rhombohedral Mg3Hg4Se2Te5 [R3m], +1.6% strain applied along the [0001] axis by HSE06 -> mean transverse strain -0.418 %
trigonal ordered Ga0.75Al0.25Se0.75S0.25 [P3m1], +0.75% (0001) biaxial strain by HSE06+D3 -> calculated band gap 1.9 eV
orthorhombic Ba2HgSbBi [Cmc21] by PBEsol -> volume 37 Å³/atom
CuCr4AlSe8 [F-43m], +2% uniaxial strain along [110] by PBEsol -> net magnetic moment 0.9 μB/atom
Ta2V [I4/mmm] by r2SCAN -> elastic Debye temperature 253.5 K
tetragonal ordered BaAu3Si0.5Ge0.5 [P4mm], at a pressure of 8 GPa by LDA -> calculated band gap 0.0 eV
MnAgIn2Te4 [I-42m] by PBEsol -> transverse speed of sound in a polycrystal 1.331 km/s, elastic Debye temperature 139.5 K
triclinic C10H12N2O8Se2 [P-1] by rVV10 -> formation energy -0.3 eV/atom